Simulation summary

amorphous InGaZnO4 of low density (5.53 g/cm³), O atom (bonded to 2 Ga and 1 Zn; 3.16 Å from the defect) at an O vacancy (charge +2; the missing O was bonded to 1 In, 1 Ga and 2 Zn; nearest metals Ga at 2.4 Å, In at 2.5 Å, Zn at 2.5 Å, Zn at 2.8 Å and Ga at 3.2 Å) by HSE06 on r2SCAN geometries (remark: such values missed their lab check; a learned potential made the glass) => quadrupole coupling C_Q of ¹⁷O 5.63 MHz
amorphous InGaZnO_x (In/Ga/Zn molar ratio 4/1/1), O atom (bonded to 3 In and 1 Zn; 3.09 Å from the defect) at an O vacancy (charge +2; the missing O was bonded to 3 In and 1 Zn; nearest metals In at 2.4 Å, In at 2.6 Å, Zn at 2.6 Å, In at 2.7 Å and In at 3.3 Å) by HSE06 on r2SCAN geometries (remark: such values missed their lab check; a learned potential made the glass) => quadrupole coupling C_Q of ¹⁷O 4.43 MHz
a-In-Ga-O (cation ratio In:Ga = 1:1), O atom (bonded to 1 In and 3 Ga; 3.73 Å from the defect) at interstitial H (charge -1; as a hydroxyl; nearest metals Ga at 2.4 Å, Ga at 2.5 Å, Ga at 2.5 Å, Ga at 2.8 Å and In at 2.9 Å) by LAK on r2SCAN geometries (remark: such values missed their lab check; a learned potential made the glass; it may ionize in a larger cell; metals trap two of the electrons, and in HSE06 such forms are almost never as stable as charge +1; includes a lasting rearrangement of the glass; the sign means little, as η is near 1) => quadrupole coupling C_Q of ¹⁷O 2.61 MHz
Ga$_{2}$O$_{3}$ with an amorphous structure, O atom (bonded to 3 Ga; 2.25 Å from the defect) at interstitial H (charge +1; as a hydroxyl; nearest metals Ga at 2.3 Å, Ga at 2.3 Å, Ga at 2.8 Å, Ga at 2.8 Å and Ga at 3.2 Å) by DFT (r2SCAN) (remark: such values missed their lab check; a learned potential made the glass) => quadrupole coupling C_Q of ¹⁷O 6.52 MHz, field-gradient asymmetry η 0.20